With detailed balance with unit sticking on rev-vdW-DF2, we obtain for Ni(acac)2 adsorbed on Al/Ni-terminated NiAl(110) (acac: acetylacetonate) (remark: this method missed its lab check on binding energies) a log10 of the desorption rate constant in s⁻¹ (200 °C) of -0.8, a log10 of the desorption rate constant in s⁻¹ (300 °C) of 2.4 and a log10 of the desorption rate constant in s⁻¹ (400 °C) of 4.6. With r²SCAN + T-matrix and Boltzmann transport, we obtain for a N_O center in rhombohedral indium gallium zinc oxide (ZnInGaO4) in #160 (ordered structure, O site coordinated by 3 Ga and 1 Zn, -1 charge state, electron-phonon scattering neglected, defect concentration 1×10²⁰ cm⁻³, directionally averaged) (remark: this method missed its lab check on dopants that give free carriers; the defect's scattering is probably a little low; the real, disordered material conducts heat much less well) a lattice thermal conductivity at 300 K (free paths limited by boundaries to 20 nm) of 5.58 W/(m K), a lattice thermal conductivity at 300 K (free paths limited by boundaries to 100 nm) of 10.0 W/(m K) and a lattice thermal conductivity at 300 K (free paths limited by boundaries to 1000 nm) of 17.0 W/(m K).